Calculated properties

With r2SCAN, we obtain for Sn3Rh2NiLa3 in No. 189 an elastic constant (C11) of 139 GPa, an elastic constant (C12) of 67.4 GPa, an elastic constant (C13) of 73.3 GPa, an elastic constant (C33) of 154 GPa and an elastic constant (C44) of 47.7 GPa.
With r2SCAN, we obtain for AlGaNiLa in No. 160 an elastic constant (C11) of 173 GPa, an elastic constant (C12) of 55.1 GPa, an elastic constant (C13) of 43.5 GPa, an elastic constant (C33) of 137 GPa, an elastic constant (C44) of 43.9 GPa and an elastic constant (C14) of 19.6 GPa.
With r2SCAN, we obtain for RhW3Nb4 in No. 47 an elastic constant (C44) of 124 GPa, an elastic constant (C55) of 70.9 GPa and an elastic constant (C66) of 77.4 GPa.
With r2SCAN, we obtain for Cu2Ni4Fe in No. 12 an elastic constant (C44) of 126 GPa, an elastic constant (C55) of 72.4 GPa, an elastic constant (C66) of 122 GPa, an elastic constant (C15) of -31.6 GPa, an elastic constant (C25) of -4.3 GPa and an elastic constant (C35) of 33.7 GPa.
Calculations on IrNi3Sr2As4 in No. 115 with r2SCAN yield an elastic constant (C11) of 161 GPa, an elastic constant (C12) of 64.4 GPa, an elastic constant (C13) of 81.6 GPa, an elastic constant (C33) of 172 GPa, an elastic constant (C44) of 65.0 GPa and an elastic constant (C66) of 42.2 GPa.
Calculations on YGd2N3 in No. 164 with r2SCAN yield an elastic constant (C11) of 320 GPa, an elastic constant (C12) of 83.3 GPa, an elastic constant (C13) of 83.8 GPa, an elastic constant (C33) of 322 GPa, an elastic constant (C44) of 119 GPa and an elastic constant (C14) of -0.3 GPa.
Calculations on TiFrBr3 in No. 12 with r²SCAN+U+rVV10 yield an elastic constant (C44) of 4.9 GPa, an elastic constant (C55) of 5.0 GPa, an elastic constant (C66) of 10.6 GPa, an elastic constant (C15) of -0.2 GPa, an elastic constant (C25) of 0.1 GPa and an elastic constant (C35) of 0.4 GPa.
Calculations on BaC2O4 in No. 2 with r2SCAN yield an elastic constant (C11) of 63.5 GPa, an elastic constant (C12) of 40.9 GPa, an elastic constant (C13) of 37.6 GPa, an elastic constant (C22) of 117 GPa, an elastic constant (C23) of 50.8 GPa and an elastic constant (C33) of 54.0 GPa.
With r²SCAN+U, we obtain for BiMnVO5 in P-1 an elastic constant (C45) of 1.9 GPa, an elastic constant (C46) of 6.8 GPa and an elastic constant (C56) of 4.0 GPa.
With r2SCAN, we obtain for orthorhombic Cu2BaS2 an elastic constant (C11) of 98.9 GPa, an elastic constant (C12) of 54.3 GPa, an elastic constant (C13) of 55.7 GPa, an elastic constant (C22) of 128 GPa, an elastic constant (C23) of 41.5 GPa and an elastic constant (C33) of 132 GPa.
With r2SCAN, we obtain for C49 TiSi2 in No. 63 an elastic constant (C11) of 291 GPa, an elastic constant (C12) of 62.2 GPa, an elastic constant (C13) of 103 GPa, an elastic constant (C22) of 197 GPa, an elastic constant (C23) of 58.3 GPa and an elastic constant (C33) of 327 GPa.
With r²SCAN+rVV10, we obtain for C10H6O4N4 in No. 69 an elastic constant (C44) of 62.2 GPa, an elastic constant (C55) of 1.4 GPa and an elastic constant (C66) of 1.1 GPa.
With r²SCAN+U, we obtain for Mn3FeP4O16 in No. 6 an elastic constant (C44) of 20.7 GPa, an elastic constant (C55) of 53.3 GPa, an elastic constant (C66) of 22.2 GPa, an elastic constant (C15) of -1.5 GPa, an elastic constant (C25) of -4.4 GPa and an elastic constant (C35) of -1.2 GPa.
With r2SCAN, we obtain for TaNbB3 in Cmcm an elastic constant (C11) of 506 GPa, an elastic constant (C12) of 180 GPa, an elastic constant (C13) of 179 GPa, an elastic constant (C22) of 600 GPa, an elastic constant (C23) of 137 GPa and an elastic constant (C33) of 607 GPa.
With r²SCAN+rVV10, we obtain for C3H11N6O3PS2 in No. 2 an elastic constant (C24) of 8.1 GPa, an elastic constant (C25) of -0.6 GPa, an elastic constant (C26) of 6.1 GPa, an elastic constant (C34) of 4.0 GPa, an elastic constant (C35) of -12.5 GPa and an elastic constant (C36) of -1.7 GPa.
With r2SCAN, we obtain for Ba2Pt6InGe in C2/m an elastic constant (C46) of -5.9 GPa.
With r2SCAN, we obtain for InRh4Sc5 in No. 123 an elastic constant (C11) of 207 GPa, an elastic constant (C12) of 67.1 GPa, an elastic constant (C13) of 112 GPa, an elastic constant (C33) of 96.3 GPa, an elastic constant (C44) of 56.8 GPa and an elastic constant (C66) of 51.1 GPa.
With r2SCAN, we obtain for Co2Sc2Si in No. 71 an elastic constant (C44) of 32.5 GPa, an elastic constant (C55) of 52.7 GPa and an elastic constant (C66) of 80.8 GPa.
With r2SCAN, we obtain for Zr2MnAg in P4/mmm an elastic constant (C11) of 154 GPa, an elastic constant (C12) of 41.5 GPa, an elastic constant (C13) of 84.0 GPa, an elastic constant (C33) of 128 GPa, an elastic constant (C44) of 63.0 GPa and an elastic constant (C66) of 31.7 GPa.
Calculations on TlC3ON3 in C2/c with r2SCAN yield an elastic constant (C44) of 10.0 GPa, an elastic constant (C55) of 6.8 GPa, an elastic constant (C66) of 6.6 GPa, an elastic constant (C15) of -2.6 GPa, an elastic constant (C25) of -0.3 GPa and an elastic constant (C35) of -1.1 GPa.
Calculations on La4PdCu3 in Pmm2 with r2SCAN yield an elastic constant (C11) of 69.0 GPa, an elastic constant (C12) of 40.7 GPa, an elastic constant (C13) of 48.2 GPa, an elastic constant (C22) of 77.4 GPa, an elastic constant (C23) of 47.9 GPa and an elastic constant (C33) of 60.3 GPa.
With r2SCAN, we obtain for NH4BPO4F in No. 198 (remark: elastically unstable) an elastic constant (C11) of 31.7 GPa, an elastic constant (C12) of 62.4 GPa and an elastic constant (C44) of 19.8 GPa.
With r2SCAN, we obtain for ordered ScSb0.25As0.75 in No. 65 an elastic constant (C44) of 42.3 GPa, an elastic constant (C55) of 79.0 GPa and an elastic constant (C66) of 41.8 GPa.
Calculations on Co2KSe2 in No. 139 with r2SCAN yield an elastic constant (C11) of 96.5 GPa, an elastic constant (C12) of 24.3 GPa, an elastic constant (C13) of 20.0 GPa, an elastic constant (C33) of 62.4 GPa, an elastic constant (C44) of 18.8 GPa and an elastic constant (C66) of 27.3 GPa.